Computed values

Ca3Fe2(SeO3)6 (No. 167) by r²SCAN+U → hole mass (in the ab plane) 17 m_e, hole mass (along c) 11 m_e
C13H14AgF3N2O5S (No. 2) by r²SCAN+rVV10 → electrons per atom (filled shells, F 2p) 5.1, band centre from the valence band top (filled shells, F 2p) -6.95 eV
Ra3NBr3 (No. 12) by r²SCAN+rVV10 → energy above hull 30 meV/atom, cohesive energy 3.83 eV/atom, density 5.81 g/cm³, formation energy with spin-orbit coupling -1.788 eV/atom
Sc2MgPt4In (No. 123) by DFT (r2SCAN) → wavelength (dip in reflectance) 390 nm, reflectance (dip in reflectance) 30 %
SrAg2As2 (No. 139) by DFT (r2SCAN) → field gradient Vzz (Sr) 0.62 ×10²¹ V/m², field gradient's asymmetry (Sr) 0.00, quadrupole coupling size (Sr) 4.58 MHz, highest NQR line (Sr) 0.763 MHz, field gradient Vzz (Ag) -1.54 ×10²¹ V/m², field gradient's asymmetry (Ag) 0.00
BaAu2Zn (R-3m) by DFT (r2SCAN) → formation energy -0.61 eV/atom
Y5TeSe4 (C2/m) by r²SCAN+rVV10 → formation energy -1.93 eV/atom
La2IrAl3 (No. 194) by DFT (r2SCAN) → colour CIELAB (L*) 80, colour CIELAB (a*) 1, colour CIELAB (b*) 1, colour CIELAB (C*) 2